DFT results

## Cd2HgZnTe4 [Amm2]
HSE06 results
lattice parameter a: 4.562 angstrom
lattice constant b: 9.125 angstrom
c-axis lattice parameter: 12.94 angstrom
ρ: 6.171 g/cm³
mean nearest-neighbour (NN) spacing: 2.756 angstrom
mean bond length at the Hg site for 4-fold coordination: 2.819 angstrom

## Cs4KH5 [R-3m]
GAM results
remark: doubtful
electron effective mass: 0.48 m₀

## KNaTc₂Cl₁₂ [R-3m, #166]
PET-MAD-S 1.6 (machine-learned potential) results
G_Hill: 2.29 GPa
E_Hill: 6.51 GPa
elastic modulus C11: 17.63 GPa
elastic modulus C12: 9.32 GPa
elastic modulus C13: 10.05 GPa
elastic modulus C33: 30.32 GPa

## AsSBr [P2₁/m, #11], substitutional Si impurity at the As site, 1 in 8
r²SCANh results
calculated HOMO-LUMO energy gap ΔE_HL: 1.231 eV
net spin magnetization integrated over the cell: 1 μ_B
maximum atom-resolved spin moment: 0.285 μ_B

## Al4CO4 [Cmc21], Pt substituting for Al (site 1 of 3), 1 in 24
PBEsol results
lattice parameter a: 5.755 angstrom
lattice constant b: 8.683 angstrom
c-axis lattice parameter: 9.145 angstrom
average bond length at the dopant site (4 nearest neighbors): 2.136 angstrom
ΔV/V (per-atom volumes): 1.718 %

## Ba₃GeO₅ [P-43m, #215]
r²SCAN results
lattice parameter a: 5.570 angstrom

## Ba2CdAsBi [Cmc21], (110) surface, 9.1 Å film
HISS results
remark: doubtful: it includes the strain energy of another functional's geometry
specific surface energy: 0.62 J/m2

## ZrMo2VS8 [Pmm2], Te substituting for S (next to 2 Mo and 1 V), 1 in 16
optB88-vdW results
near-Fermi-level density of states (DOS, window half-width ≈ 0.4 eV): 0.570 states/eV per atom

## BaZn [P6₃/mmc, #194]
AM05 results
near-Fermi-level density of states (DOS, window half-width ≈ 0.2 eV): 0.596 states/eV per atom

## Ir₄Rh₄Ni [I4/mmm, #139]
PET-OMat-S (machine-learned potential) results
lowest zone-center optical phonon frequency (negative if imaginary): 119.6 cm^-1

## Ge9C [R3m]
PET-OMAD-S (machine-learned potential) results
G_Hill: 40.77 GPa
E_Hill: 103.1 GPa
elastic modulus C11: 127.0 GPa
elastic modulus C12: 45.76 GPa
elastic modulus C13: 40.04 GPa
elastic modulus C33: 152.4 GPa

## NbAu₂Ag(11-20) slab [R3m, #160], 8.7 Å film
HSE06 results
near-Fermi-level density of states (DOS, window half-width ≈ 0.2 eV): 0.466 states/eV per atom

## TiNbCo₅Al [P4/mmm, #123], neutral Nb-on-Al antisite defect, 32-atom cell, from the pure elements
PET-OMat-S (machine-learned potential) results
formation energy: 2.39 eV

## La₂Zn₃GaGe₄ [P-4m2, #115], neutral Ga-on-Ge antisite defect (site 2 of 3), 30-atom cell, from the pure elements
HSE06 results
remark: doubtful: it includes the strain energy of another functional's geometry
formation energy: -0.28 eV

## cadmium oxide (CdO) [P6₃/mmc, #194], (0001) slab, 7.1 Å film
HSE06 results
mean nearest-neighbour (NN) spacing: 2.227 angstrom
film thickness measured between the outermost atomic centers: 4.755 angstrom
shortest interatomic distance: 2.227 angstrom

## BaCdBiF [P4/nmm], (100) surface, 4.6 Å film
HSE06 results
specific surface energy: 0.42 J/m2

## InBi [P4/nmm], S substituting for Bi, 1 in 16
PBEsol results
ΔE_sub: -0.46 eV

## Al₃InSbTe₃ [Immm, #71]
PET-MAD-S 1.6 (machine-learned potential) results
shear sound speed (polycrystalline): 2.569 km s⁻¹
Debye temperature from elastic wave velocities: 288.3 K

## Zr₂TiGa₂(100) slab [P4/mbm, #127], 7.0 Å film
r²SCAN results
E_vac − E_F: 3.80 eV

## Pt5Ni4 [I4/mmm], (110) surface, 22.7 Å film
r²SCAN results
near-Fermi-level density of states (DOS, window half-width ≈ 0.2 eV): 1.088 states/eV per atom
spin polarisation of the electronic states near the Fermi level: -65.93 %
maximum atom-resolved spin moment: 1.061 μ_B

## NaAgTl₂F₆ [R3, #146], substitutional O impurity at the F site (2-fold site), 1 in 18
DD-PBE0 results
calculated largest spacing between adjacent energy levels near the Fermi level: 3.960 eV
calculated HOMO-LUMO energy gap ΔE_HL: 3.960 eV
net spin magnetization integrated over the cell: 1 μ_B
maximum atom-resolved spin moment: 0.542 μ_B

## Ir₅Cu₂ [Immm, #71]
r²SCAN+D3(BJ) results
mean atomic volume: 13.4 Å^3/atom

## Hf₂TaNbO₈ [Cmm2, #35]
PBEsol results
lowest zone-center optical phonon frequency (negative if imaginary): -94.89 cm^-1

## PtNiGa [P-1, #2]
HSE06 results
calculated energy gap: 0.00 eV